{"compound": "lutetium niobate", "space_group": "P2/c, #13", "method": "HSE06", "calculated least direct gap [eV]": 5.22, "calculated band gap with spin-orbit coupling [eV]": 4.94}
{"compound": "K2SiO2S", "space_group": "P-1, #2", "method": "HSE06", "calculated least direct gap [eV]": 4.82, "calculated band gap with spin-orbit coupling [eV]": 4.78}
{"compound": "Ba2AmS6", "space_group": "P42/nmc", "method": "HSE06", "calculated least direct gap [eV]": 0.85}
{"compound": "InAuRb2Br6", "space_group": "P1, #1", "method": "r²SCAN+rVV10", "calculated least direct gap [eV]": 2.44, "calculated band gap with spin-orbit coupling [eV]": 2.19}